Calculated properties

| crystal | symmetry | functional | surface energy [J/m2] |
|---|---|---|---|
| Nb6Zn7(10-11) | R-3m | r2SCAN | 2.19 |